r2SCAN+rVV10 with HSE06 band edges predicts that a hexagonal Co(10$\bar{1}$1) contact on orthorhombic MgB$_{7}$(011) (remark: this method failed a lab check: a barrier's change between two metals on one substrate) has a Schottky barrier to the conduction band of 1.17 eV and a Schottky barrier to the valence band of 0.98 eV.
r2SCAN with HSE06 band edges predicts that the interface between RhSn$_{2}$ and Ge(001) (remark: this method failed its lab check) has a Schottky barrier to the conduction band of 0.62 eV and a Schottky barrier to the valence band of 0.03 eV.
r2SCAN with HSE06 band edges predicts that the interface between CaSi$_{2}$ and CdTe(001) (remark: this method failed its lab check) has a Schottky barrier to the conduction band of -0.04 eV and a Schottky barrier to the valence band of 1.29 eV.
r2SCAN+rVV10 with HSE06 band edges predicts that a monoclinic TaAs$_{2}$(10$\bar{1}$) contact on tetragonal BaAu$_{2}$O$_{4}$(112) (remark: this method failed a lab check: a barrier's change between two metals on one substrate) has a Schottky barrier to the conduction band of 1.57 eV and a Schottky barrier to the valence band of 1.43 eV.
r2SCAN with HSE06 band edges gives V3Ge on GaP(001) (remark: this method failed its lab check) a Schottky barrier to the conduction band of 1.33 eV and a Schottky barrier to the valence band of 0.91 eV.
r2SCAN+rVV10 with HSE06 band edges predicts that a monoclinic TiO(001) contact on tetragonal SnO$_{2}$(100) (remark: this method failed a lab check: a barrier's change between two metals on one substrate) has a Schottky barrier to the conduction band of -0.67 eV and a Schottky barrier to the valence band of 3.52 eV.
r2SCAN+rVV10 with HSE06 band edges gives Ni(001) bonded to YTaO$_{4}$(010) a Schottky barrier to the conduction band of 1.22 eV.
r2SCAN+rVV10 with HSE06 band edges gives a hexagonal Nb$_{3}$S$_{4}$(10$\bar{1}$0) contact on tetragonal AgAlS$_{2}$(101) (remark: this method failed a lab check: a barrier's change between two metals on one substrate) a Schottky barrier to the conduction band of 1.20 eV and a Schottky barrier to the valence band of 1.99 eV.
r2SCAN+rVV10 with HSE06 band edges gives a hexagonal AuSn(10$\bar{1}$1) contact on cubic BN(110) (remark: this method failed a lab check: a barrier's change between two metals on one substrate) a Schottky barrier to the conduction band of 2.45 eV and a Schottky barrier to the valence band of 3.34 eV.
r2SCAN with HSE06 band edges gives the interface between Pt$_{3}$Sn and GaN(000$\bar{1}$) (remark: this method failed its lab check) a Schottky barrier to the conduction band of 1.37 eV and a Schottky barrier to the valence band of 1.78 eV.
r2SCAN+rVV10 with HSE06 band edges gives P63/mmc Zr(10-11) on F-43m LuNiSb(110) (remark: this method failed a lab check: a barrier's change between two metals on one substrate) a Schottky barrier to the conduction band of 0.31 eV and a Schottky barrier to the valence band of 0.04 eV.
r2SCAN with HSE06 band edges predicts that the interface between NiAl and 6H-SiC(000$\bar{1}$) (remark: this method failed its lab check) has a Schottky barrier to the conduction band of 1.07 eV and a Schottky barrier to the valence band of 1.84 eV. When NiAl on SiC (6H) is measured, the Schottky barrier for holes is 1.37 eV (p-type, I-V).
r2SCAN with HSE06 band edges gives the interface between Au$_{2}$Ga and Ga$_{2}$AsP(110) (remark: this method failed its lab check) a Schottky barrier to the conduction band of 1.29 eV and a Schottky barrier to the valence band of 0.52 eV.
r2SCAN with HSE06 band edges predicts that the interface between HfOs and InAs(001) (remark: this method failed its lab check) has a Schottky barrier to the conduction band of -0.47 eV and a Schottky barrier to the valence band of 0.72 eV.
r2SCAN+rVV10 with HSE06 band edges predicts that Ir(001) bonded to WO$_{3}$($\bar{1}$01) has a Schottky barrier to the conduction band of 0.06 eV.
r2SCAN with HSE06 band edges gives the interface between TaNi$_{3}$ and AlN(0001) (remark: this method failed its lab check) a Schottky barrier to the conduction band of 2.92 eV and a Schottky barrier to the valence band of 2.69 eV.
r2SCAN with HSE06 band edges predicts that the interface between Mo$_{3}$Si and N-terminated diamond(001) (remark: this method failed its lab check) has a Schottky barrier to the conduction band of 3.44 eV and a Schottky barrier to the valence band of 1.85 eV.
r2SCAN+rVV10 with HSE06 band edges gives a MAX-phase Zr$_{2}$InN(0001) contact on cubic MgS(100) (remark: this method failed a lab check: a barrier's change between two metals on one substrate) a Schottky barrier to the conduction band of 0.07 eV and a Schottky barrier to the valence band of 3.77 eV.
HSE gives the interface of ZrB2(0001) on GaN(0001) (remark: the cell has a built-in field; an idealized interface; the same calculation in r2SCAN failed its lab check on Si and Ge) an electron Schottky barrier height of 1.53 eV and a SBH for holes of 1.67 eV.
r2SCAN+rVV10 with HSE06 band edges gives Pt(111) bonded to SnO(001) a Schottky barrier to the conduction band of -0.01 eV.
r2SCAN with HSE06 band edges predicts that the interface between ScAs and H-terminated diamond(110) (remark: this method failed its lab check) has a Schottky barrier to the conduction band of 4.49 eV and a Schottky barrier to the valence band of 0.81 eV.
r2SCAN+rVV10 with HSE06 band edges gives a L12 ThRh$_{3}$(110) contact on monoclinic HgCdO$_{2}$(11$\bar{1}$) (remark: this method failed a lab check: a barrier's change between two metals on one substrate) a Schottky barrier to the conduction band of -0.19 eV and a Schottky barrier to the valence band of 2.04 eV.
r2SCAN with HSE06 band edges predicts that the interface between WN and ZnO(0001) (remark: this method failed its lab check) has a Schottky barrier to the conduction band of 0.09 eV and a Schottky barrier to the valence band of 2.41 eV.
r2SCAN with hybrid band edges gives amorphous Tb0.6Hf0.4O1.7 on GaN (remark: a learned potential made the glass; this method failed a lab check: barrier for electrons; 4f levels left out) a conduction band offset of the insulator with respect to the semiconductor of 1.519 eV.